First-principles data

Task: estimate the ωB97M-V/SMD//B3LYP-D4 with no outer waters result for aqueous-phase [Ce(HSO₄)(H₂O)₇]2+ (square antiprismatic, doublet, ligand bound by 1 sulfuryl O, protonated at sulfuryl O; ligand, in any protonation state: sulfate).
Answer: IAO charge on Ce 1.56 e, intrinsic atomic orbital charge on the hydrogen sulfate ligand -0.8 e, average intrinsic atomic orbital (IAO) charge per coordinated water molecule 0.18 e, q_IAO(most positive H) 0.439 e and spin density condensed to the cerium atom 1.01

Task: estimate the r²SCAN+rVV10 result for the reaction SiHCl3(g) → SiHCl2* + Cl* (dissociative adsorption; the two halves go to the two atoms of one dimer) at whichever two nearby dimer atoms give the lowest path (bare Ge and bare Ge) on clean Ge(001)-(2×1) surface (in-plane supercell area 2.56 nm²).
Answer: new Si-Ge bond length in the product 2.36 Å and new Cl-Ge bond length in the product 2.20 Å

Q: What does DFT-PBEsol give for tetragonal (P42/nmc) Hf0.5Zr0.5O2 with Ga on 6.25% of the cation sites and compensating vacancies on 1.56% of the O sites (clamped to the polar phase's (111) plane at +3% biaxial strain, in its own lowest orientation, one quasi-random Hf15Zr15Ga2O63 cell) (remark: not checked against measurements; the tetragonal cell is distorted, and is tetragonal only on average)?
A: The average high-frequency dielectric constant ε∞ is 5.21.

Q: What does r²SCAN-D4/SMD//B3LYP-D4 give for the aqueous cleavage of the Ge-Si bond of GeH-Si at a corner of a ten-atom cage cut from silicon and capped with H, as on a (111) face, with Si elsewhere (a cluster model of SiGe) by water (extra explicit H2O: 3, medium: pure water, mechanism: direct with no adduct) (remark: this method missed its lab check; in ωB97M-V/SMD it lies below a neighboring minimum, so is no barrier from that side)?
A: The TS2 free energy referenced to the free reactants (H-transfer step, T = 25 °C) is 165.6 kJ/mol.

Task: estimate the RPBE result for a Si dangling bond (backed by three O) near the interface of SiO2 on Si0.75Ge0.25(110) strained to Si (4.3 Å into the amorphous SiO2 from interface 2, total charge 0, reaction: Si• + H2 → Si-H + H) (remark: one path at one site in one model; the same calculation in HSE06 missed its lab check).
Answer: ΔE of reaction, isolated reactants to isolated products 0.53 eV

Task: estimate the B2GP-PLYP-D3(BJ)//ωB97X-D3(BJ) result for the gas-phase dissociative electron attachment e⁻ + Nb(SiH3)Cl4 → NbCl4 + SiH3⁻ (remark: not checked against measurements).
Answer: thermodynamic energy threshold E_thr at 0 K 0.31 eV

Q: What does ωB97M-V//ωB97X-D3(BJ) give for the loss of one Os atom from Os(OH) to give OH in the gas phase (remark: not checked against measurements; includes a large, rough spin-orbit shift)?
A: The energy required to break the bond at T = 0 K is 3.56 eV.

Task: estimate the CCSD(T)//ωB97X-D3(BJ) result for dissociative electron capture by gaseous RuHF₃ to give RuF₃⁻ and atomic hydrogen (remark: not checked against measurements; a ground state's spin is unsure).
Answer: thermodynamic energy threshold E_thr at 0 K -0.80 eV

Task: estimate the DFT-PBEsol result for rutile TiO2 with 2 Al for Ti and 1 O vacancy in 8 formula units (lowest arrangement found, (100) film clamped to the lattice of RuO2, space group P1, the ideal rutile cell's axes, single domain at 0 K and fixed strain) (remark: the same calculation in r2SCAN+rVV10 missed its lab check; functionals give different space groups; the cell is polar, so this may be a frozen ferroelectric's response; r2SCAN+rVV10 missed a lab check of how strain shifts anatase's soft mode; undoped rutile TiO2 comes out much too soft).
Answer: out-of-plane induced polarization at 1 MV/cm (softer sense) 2.83 μC/cm² and out-of-plane Wst at 1 MV/cm (softer field polarity) 1.43 J/cm³

Task: estimate the DD-PBE0 on HSE06 geometries result for a substitutional copper impurity at the hafnium site in baddeleyite-type hafnia (charge -2, spin 1/2, about C1 symmetry, nucleus: O with 1 Cu at 1.96 Å and 3 Hf at 2.12 to 2.23 Å, 1.96 Å from the atom with the most spin).
Answer: ¹⁷O Fermi contact term -33.1 MHz, ¹⁷O anisotropic hfi parameter (A∥ − a)/2 -8.71 MHz, ¹⁷O CQ -1.32 MHz and local spin population from Voronoi analysis 0.046 electrons

Q: What does r²SCAN ΔSCF on HSE06 geometries give for an O atom (bonded to 2 Si at 1.56 to 1.75 Å with an angle of 161°; 2.3 Å from the defect's centre; 4.9 Å into the amorphous SiO2 from the interface) at interstitial H (charge -1; 5.3 Å into the amorphous SiO2 from the interface) in a stack of SiO2 on Si(001) under 1.5% biaxial tension (remark: atoms' shifts narrowly missed their lab check; one small model of the interface)?
A: The change in the same atom's O 1s binding energy on introducing the defect is -2.74 eV.

Task: estimate the RPBE//rev-vdW-DF2 result for the reaction cyclo[CCCH2CH2CHCHCH2CH]* + O* → cyclo[CCCH2CH2CCHCH2CH]* + OH* on Rh(211).
Answer: Ea relative to separately adsorbed reactants 1.90 eV

Task: estimate the DFT-PBEsol result for diffusion of the Ni self-interstitial along the Σ11 (113)[1-10] symmetric tilt grain boundary in fluorite NiSi2 (remark: not checked against measurements; the defect's lowest form includes an antisite, and might come apart; a path might leave an antisite behind).
Answer: migration activation energy Ea,m parallel to [332̄] 1.59 eV, lowest-direction migration energy relative to bulk -1.00 eV and migration barrier in the easiest direction minus the bulk's, plus the segregation energy -2.48 eV

Task: estimate the rev-vdW-DF2 result for N₂O on Mo(110) with one threefold-hollow O per two surface Mo atoms in a (2×1) arrangement (coverage 0.89 per nm², reacted: split into N2 (on Mo) and O (on Mo), 1 N-O bond opened) (remark: not checked against measurements; other products may be lower).
Answer: reactive adsorption energy relative to the gas-phase molecule (negative = exothermic) -4.30 eV

Task: estimate the r²SCAN+rVV10 result for wurtzite GaN with Zn on 12.5% of the cation sites and Sn on 12.5% of the cation sites (stress-free, one quasi-random Ga36Zn6Sn6N48 cell).
Answer: average Z*_Born(Ga) for directions perpendicular to c 2.67 e, mean Z*∥(Ga), parallel to c 2.80 e, average Z*_Born(Sn) for directions perpendicular to c 3.28 e, mean Z*∥(Sn), parallel to c 3.49 e, average Z*_Born(Zn) for directions perpendicular to c 1.94 e and mean Z*∥(Zn), parallel to c 2.08 e

Task: estimate the TASK result for interstitial H near the interface of Al2O3 on As-terminated In0.5Ga0.5As(001) (0.3 Å into the amorphous Al2O3 from interface 2, the lower As-terminated (001) face of In0.5Ga0.5As against Al2O3, bonded to 1 O at charge +1, bonded to 2 Al at charge -1) (remark: one site in one model; one charge is only metastable; includes a wider rearrangement of the stack; the H stays a proton, with its electrons on the stack's own atoms; its depth differs with its charge; the same calculation in HSE06 missed its lab check).
Answer: thermodynamic charge transition level ε(0/-1) referenced to the In₀.₅Ga₀.₅As valence band maximum -0.34 eV

Task: estimate the DFT-r2SCAN result for Mn_Au at the unstable stacking fault along the 1/6[112̄] slip path on (111) in Au (gold) (space group Fm3̄m).
Answer: QTAIM charge of Mn in the site adjacent to the fault plane 1.11 e, nearest-neighbour distance of Mn at the site closest to the fault plane 2.813 Å, QTAIM charge of Mn at a site remote from the fault 1.11 e, nearest-neighbor distance of Mn far from the fault 2.881 Å and defect relaxation volume away from the fault, in the bulk-like region -1.8 Å³

Task: estimate the r²SCAN with HSE06 band edges result for a substitutional barium impurity at the gallium site in wurtzite gallium(III) nitride (chemical potentials referenced to the elemental phases) (remark: not converged with the cell's size; not checked against measurements).
Answer: energy of defect formation with the Fermi level at the gap centre 4.26 eV and defect charge state q (EF at midgap) -1 e

Q: What does r²SCAN with HSE06 band edges + a polaron self-interaction correction give for a substitutional erbium impurity at the silicon site in quartz (silicon dioxide) (space group P3₂21) (remark: this method missed its lab check on levels)?
A: The no-phonon line energy for electron trapping by the defect in charge state 0 is 5.26 eV, the relaxation energy E_rel (electron capture, initial charge 0) is 1.31 eV, the mean phonon energy Eph for capture of an electron by the 0 charge state is 83 meV, the lower bound on the HR factor for electron capture at charge 0 is 15.8, the classical ΔEb for nonradiative electron capture at charge 0 is 2.97 eV and the emission linewidth at 300 K for electron capture by the 0 charge state is 0.81 eV.

Task: estimate the BEEF-vdW on rescaled rev-vdW-DF2 geometries result for a single Ru-for-Si substitution in the terminating Co/Si plane of CoSi₂(110) (remark: the same calculation in rev-vdW-DF2 missed its lab check on pure metals; metastable, as a structure with a displaced host atom lies lower).
Answer: Ru-for-Si substitution energy vs. solid ruthenium and silicon 1.14 eV and solute segregation energy (zero at the corresponding site 3.8 Å deep, negative where this site is more stable) 0.33 eV

Task: estimate the DFT-r2SCAN result for a substitutional vanadium impurity at the silicon site in β-silicon nitride.
Answer: V–N nearest-neighbour bond length for charge 0 1.85 Å, displacement of V from the lattice site in charge state 0 0.09 Å, V–N nearest-neighbour bond length for charge -1 1.88 Å, displacement of V from the lattice site in charge state -1 0.15 Å, V–N nearest-neighbour bond length for charge -2 1.98 Å and displacement of V from the lattice site in charge state -2 0.18 Å

Task: estimate the r²SCAN+rVV10 result for a (001)-oriented freestanding β-Ga₂O₃ (C2/m) film 6 cation layers thick (indices in the a, b, c = 12.2, 3.0, 5.8 Å setting, adsorbate-free) (remark: not checked against measurements; the k-mesh can miss a band edge).
Answer: electron affinity E_vac − EC (bulk EC, avg. of both faces) 6.74 eV

Task: estimate the optB88-vdW//r²SCAN+rVV10 result for the reaction N-H* + RuCp2 → N-Ru(C5H5)* + CpH (RuCp2 = bis(cyclopentadienyl)ruthenium) on AlN(0001), with NH2 on three in four of the top Al atoms and NH3 on the rest (1.00 nm² cell) (remark: r2SCAN+rVV10 missed its lab check on barriers; the polar slab has an unscreened field).
Answer: ETS − EIS, with the adsorbed state as initial state (IS) 3.47 eV and apparent activation energy relative to the separated reactants 2.82 eV

Task: estimate the RPBE on r²SCAN geometries result for substitutional Si solute on the Zr site at the (0001) deformation fault (I2) in Zr (zirconium) (space group P6₃/mmc) (remark: not checked against measurements).
Answer: E_seg at the site nearest the fault plane, negative for binding -0.342 eV